## elementary step SiH$_{4}$* → SiH$_{3}$* + H* on F-covered Rh(111) with 11.9 preadsorbed F atoms per nm², 1.01 nm² cell
optB88-vdW//rev-vdW-DF2 results
remark: the same calculation in rev-vdW-DF2 missed its lab check on clean surfaces' barriers; an adsorbed state may be short-lived
reverse reaction barrier with respect to separately adsorbed products: 0.11 eV

## elementary step CH$_{3}$CH$_{2}$I* → CH$_{2}$CH$_{2}$I* + H* on F-covered Mo(110) with 10.7 preadsorbed F atoms per nm², 1.12 nm² cell
RPBE//rev-vdW-DF2 results
remark: the layer rearranges into a higher form than its reference, and a lower one may exist; an adsorbed state may be short-lived; the layer has a lower arrangement that the search missed; the barrier may be too high, as the path starts above the reactants' lowest state
reverse reaction barrier with respect to separately adsorbed products: 1.08 eV

## the reaction SiH3CH3* → CH3* + SiH3* on Ni/Si-terminated NiSi(111) precovered with 1.9 Me-amd per nm², 1.54 nm² cell, Me-amd: N,N'-dimethylacetamidinate
optB88-vdW//rev-vdW-DF2 results
remark: the same calculation in rev-vdW-DF2 missed its lab check on clean surfaces' barriers; the layer rearranges into a higher form than its reference, and a lower one may exist; the barrier may be too high, as the path starts above the reactants' lowest state; the search may have missed a lower arrangement of the layer; only an estimate, as no saddle converged
reverse reaction barrier with respect to separately adsorbed products: 2.55 eV

## the reaction SiH3CH3* → SiH2CH3* + H* on Si-terminated tetragonal WSi2(112) precovered with 8.0 Cl per nm², 1.24 nm² cell
rev-vdW-DF2 results
remark: this method missed its lab check on clean surfaces' barriers; the surface itself rearranges; the layer rearranges into a higher form than its reference, and a lower one may exist; the layer rearranges into a lower form than its reference; the layer has a lower arrangement that the search missed; counts from the reactant's rearranged layer; the top may be too high, as its layer is in a higher form than the reactant's; may include a further rebuilding of the surface
reverse reaction barrier with respect to separately adsorbed products: 1.63 eV

## elementary step SiH$_{2}$Cl$_{2}$(ads) → SiHCl$_{2}$(ads) + H(ads) on CsCl-structured RuSi(110) terminated by both Ru and Si, at a trimethylenemethane precoverage of 2.1 nm⁻², 0.97 nm² cell, tmm: trimethylenemethane
optB88-vdW//rev-vdW-DF2 results
remark: the same calculation in rev-vdW-DF2 missed its lab check on clean surfaces' barriers; the surface itself rearranges; the layer rearranges into a higher form than its reference, and a lower one may exist
reverse reaction barrier with respect to separately adsorbed products: 0.77 eV
E$_{TS}$ − E(gas-phase reactant): -1.02 eV
transition-state destabilisation relative to the clean surface, both energies referenced to the gas (positive = less stable): 0.21 eV

## SiH$_{3}$Cl* dissociation to SiH$_{3}$* + Cl* on the Co/Si termination of CoSi(100), Cl-precovered at 8.5 nm⁻², 1.17 nm² cell
rev-vdW-DF2 results
remark: this method missed its lab check on clean surfaces' barriers; the surface itself rearranges; the layer rearranges into a higher form than its reference, and a lower one may exist; the saddle has no imaginary mode on a rigid slab
reverse reaction barrier with respect to separately adsorbed products: 1.93 eV

## reaction Si2H6* → 2 SiH3* on Si-terminated tetragonal MoSi2(112) precovered with 1.8 C6H6 per nm², 1.65 nm² cell
RPBE//rev-vdW-DF2 results
remark: an adsorbed state may be short-lived
reverse reaction barrier with respect to separately adsorbed products: 1.98 eV

## Ti(CH$_{3}$)Cl(ads) → TiCl(ads) + CH$_{3}$(ads) on the Al-terminated (110) surface of Al$_{3}$Ti at an Al(CH$_{3}$) precoverage of 5.7 nm⁻², 1.4 nm² cell
optB88-vdW//rev-vdW-DF2 results
remark: the same calculation in rev-vdW-DF2 missed its lab check on clean surfaces' barriers; the layer rearranges into a lower form than its reference; the layer has a lower arrangement that the search missed; the saddle has no imaginary mode on a rigid slab; the search may have missed a lower arrangement of the layer
reverse reaction barrier with respect to separately adsorbed products: 0.83 eV